Computed values

| compound | case | method | remark | molecular adsorption energy (negative if bound) [eV] |
|---|---|---|---|---|
| wz-CoO(0001) with 5.7 bridging OH nm⁻², as a model of the native oxide on cobalt | tetrakis(dimethylamido)hafnium adsorbed on a full inhibitor layer of bis(dimethylamino)dimethylsilane (bound by SiMe2(NMe2)2 + H* → SiC4H12N* + C2H7N; 2.8 per nm²), less one molecule per cell,, A = 1.40 nm² per cell | rev-vdW-DF2//r2SCAN+rVV10 | not checked against measurements; this method nearly closes the oxide's gap | -0.71 |
| β-Si3N4(0001) with 6.0 OH and 6.0 NH per nm², carrying the product of Ru(chd)(CO)3 → Ru(chd)(CO)2* + CO | H2 adsorbed, A = 1.50 nm² per cell | optB88-vdW//r2SCAN+rVV10 | not checked against measurements; the reference surface relaxed to a lower form; the slab has a lower form | -0.10 |
| amorphous HfO₂ with 6.7 OH/nm² | HfCl4 adsorbed on a full inhibitor layer of butyltrihydroxysilane (bound by Si(nBu)(OH)3 + OH* → SiC4H11O3* + H2O; 4.2 per nm²), A = 1.19 nm² per cell | r2SCAN+rVV10 | not checked against measurements; includes a rearrangement of the surface; one patch of a glass that a learned potential made; the reference layer relaxed to a lower form | -0.57 |
| Cu(111) (clean surface) | tricarbonyl(trimethylenemethane)ruthenium adsorbed on a full inhibitor layer of 1,2,4-triazole (bound by triazole → C2H2N3* + ½ H2; 5.4 per nm²), less one molecule per cell,, A = 1.48 nm² per cell | rev-vdW-DF2//r2SCAN+rVV10 | not checked against measurements; the inhibitors move aside, over an unknown barrier | -0.43 |
| clean (100) surface of TiN | hydridodimethylaluminium adsorbed on a full inhibitor layer of butanethiol (bound by BuSH → C4H9S* + ½ H2; 5.6 per nm²), A = 1.78 nm² per cell | rev-vdW-DF2//r2SCAN+rVV10 | not checked against measurements; its electronic state is in doubt; the reference layer relaxed to a lower form | -0.32 |
| GaN(0001) with every outermost Ga atom capped, 75% by OH and 25% by H₂O | MoCl5 adsorbed, A = 1.05 nm² per cell | optB88-vdW//r2SCAN+rVV10 | not checked against measurements; a lower, reacted state exists; includes a surface proton's move; the polar slab has an unscreened field; the slab has a lower form | -1.85 |
| bare Mo(110) | (tert-butylimido)tris(dimethylamido)tantalum adsorbed on a full inhibitor layer of (dimethylamino)trimethylsilane (bound by SiMe3(NMe2) → SiC5H14N* + ½ H2; 2.0 per nm²), 1.54 nm² cell | r2SCAN+rVV10 | not checked against measurements | -0.67 |
| bare W₂N(001) isostructural with tetragonal β-Mo₂N | Mo(CO)6 adsorbed, A = 1.46 nm² per cell | r2SCAN+rVV10 | not checked against measurements; a lower, reacted state exists; its electronic state is in doubt; the slab has a lower form | -4.68 |
| W(110) (clean surface) | HfCl4 adsorbed on a full inhibitor layer of (dimethylamino)dimethyl(3,3,3-trifluoropropyl)silane (bound by SiMe2(C2H4CF3)(NMe2) → SiC6H13NF3* + CH3*; 1.3 per nm²), A = 1.48 nm² per cell | r2SCAN+rVV10 | not checked against measurements; the inhibitors move aside, over an unknown barrier | -1.91 |
| distorted bare cubic TaN(100) surface | bis(ethylcyclopentadienyl)ruthenium adsorbed, A = 1.54 nm² per cell | rev-vdW-DF2//r2SCAN+rVV10 | not checked against measurements; a structure isn't fully relaxed; its electronic state is in doubt; the ideal slab's distortion is peculiar to this cell | -0.90 |
| methylated amorphous SiO2 (a model of SiOCH), with 2.8 Si-CH3 and 1.4 OH per nm², carrying the product of O-H* + CoCp2 → O-Co(C5H5)* + CpH | H2 adsorbed, A = 1.45 nm² per cell | rev-vdW-DF2//r2SCAN+rVV10 | not checked against measurements; one patch of a glass that a learned potential made; the precursor's own reaction is doubtful; the slab may have a lower form | -0.73 |
| (2×1)-reconstructed Si₀.₅Ge₀.₅(100) with each dimer atom capped by one H | B2H6 adsorbed, A = 1.22 nm² per cell | rev-vdW-DF2//r2SCAN+rVV10 | not checked against measurements; one random arrangement of the alloy | -0.20 |
| disordered RuO₂ adlayer on Ru(0001) with surface OH coverage of 3.8 per nm² (model of native RuOx on Ru) | HfCl4 adsorbed on a full inhibitor layer of pyridine (bound by pyridine → pyridine*; 1.9 per nm²), less one molecule per cell,, A = 1.57 nm² per cell | optB88-vdW//r2SCAN+rVV10 | not checked against measurements; a better pose may have been missed; its electronic state is in doubt; one patch of a glass that a learned potential made | -2.56 |
| amorphous WO3 with 4.1 OH per nm² (a model of tungsten's native oxide) | bis(ethylbenzene)molybdenum adsorbed, 1.46 nm² cell | rev-vdW-DF2//r2SCAN+rVV10 | not checked against measurements; an electron probably moves on adsorption; one patch of a glass that a learned potential made; the adsorbed molecule is an ion | -1.48 |
| Ru(0001) (clean surface) | tris(tert-butoxy)(hydroxy)silane adsorbed on a full inhibitor layer of butanethiol (bound by BuSH → C4H9S* + ½ H2; 5.7 per nm²), A = 1.57 nm² per cell | r2SCAN+rVV10 | not checked against measurements | -0.75 |
| amorphous Al₂O₃ with 7.2 OH/nm² | GaCl3 adsorbed on a full inhibitor layer of aniline (bound by aniline + OH* → C6H6N* + H2O; 4.5 per nm²), less one molecule per cell,, A = 1.11 nm² per cell | HSE06-D3(BJ)//r2SCAN+rVV10 | not checked against measurements; it binds more strongly between the inhibitors; one patch of a glass that a learned potential made; the slab has a lower form | -1.25 |